Crystal & Space group & Theory & Result \\
\hline
Tl2Ge2O7 & Fd-3m & r2SCAN + SOC & valence-band spin splitting 0.00 meV; spin-splitting coefficient α$_{VB}$ 0.00 eV Å; CB spin splitting 0.00 meV; conduction-band spin-splitting coefficient α 0.00 eV Å \\
monoclinic RaSeF & C2/m & r2SCAN + SOC & valence-band spin splitting 0.00 meV; spin-splitting coefficient α$_{VB}$ 0.00 eV Å; CB spin splitting 0.00 meV; conduction-band spin-splitting coefficient α 0.00 eV Å \\
tetragonal AgBaTeF & P4/nmm & r2SCAN + SOC & valence-band spin splitting 0.00 meV; spin-splitting coefficient α$_{VB}$ 0.00 eV Å; CB spin splitting 0.00 meV; conduction-band spin-splitting coefficient α 0.00 eV Å \\
monoclinic ZrSrGe$_2$O$_7$ & C2 & r2SCAN + SOC & valence-band spin splitting 0.00 meV; CB spin splitting 0.00 meV \\
Tl2CeAs2O6 & C2/m & r2SCAN + SOC & valence-band spin splitting 0.00 meV; spin-splitting coefficient α$_{VB}$ 0.00 eV Å; CB spin splitting 0.00 meV; conduction-band spin-splitting coefficient α 0.00 eV Å \\
InVO2(SeO3)2 & Pm & r2SCAN + SOC & valence-band spin splitting 0.00 meV; CB spin splitting 0.00 meV \\
rhombohedral Sr$_6$BiAlB$_6$O$_{18}$ & R$\bar{3}$ & r2SCAN + SOC & valence-band spin splitting 0.00 meV; spin-splitting coefficient α$_{VB}$ 0.00 eV Å; CB spin splitting 0.00 meV; conduction-band spin-splitting coefficient α 0.00 eV Å \\
orthorhombic BiSr$_2$F & Cmce & r2SCAN + SOC & valence-band spin splitting 0.00 meV; spin-splitting coefficient α$_{VB}$ 0.00 eV Å; CB spin splitting 0.00 meV; conduction-band spin-splitting coefficient α 0.00 eV Å \\
orthorhombic OsScH$_5$ & Cmcm & r2SCAN + SOC & valence-band spin splitting 0.00 meV; spin-splitting coefficient α$_{VB}$ 0.00 eV Å; CB spin splitting 0.00 meV; conduction-band spin-splitting coefficient α 0.00 eV Å \\
SrSO3 & Pnma & r2SCAN + SOC & valence-band spin splitting 0.00 meV; spin-splitting coefficient α$_{VB}$ 0.00 eV Å; CB spin splitting 0.00 meV; conduction-band spin-splitting coefficient α 0.00 eV Å \\
monoclinic Bi$_2$GeO$_5$ & Cm & r2SCAN + SOC & valence-band spin splitting 19 meV; spin-splitting coefficient α$_{VB}$ 0.20 eV Å; CB spin splitting 390 meV; conduction-band spin-splitting coefficient α 1.3 eV Å \\
KBeAs & P-6m2 & r2SCAN + SOC & valence-band spin splitting 0.00 meV; CB spin splitting 0.00 meV \\